With r2SCAN+rVV10//rev-vdW-DF2, we obtain for Ru(CO)5 adsorbed on Ru(0001) with an H precoverage of 10.1 nm⁻² (supercell area of 1.59 nm²) (remark: the same calculation in rev-vdW-DF2 missed its lab check on clean surfaces; a ligand is bound by another atom than usual; an adsorbed state may be short-lived; it may split as it lands; the search may have missed a lower arrangement of the layer) a change in adsorption energy relative to the clean surface (positive = weaker binding) of 0.58 eV.

With optB88-vdW//rev-vdW-DF2, we obtain for IrCl(CO)3 adsorbed on Ir(111) precovered with 7.8 O per nm² (1.03 nm² cell) (remark: the same calculation in rev-vdW-DF2 missed its lab check on clean surfaces; it may split as it lands) a change in adsorption energy relative to the clean surface (positive = weaker binding) of 1.36 eV.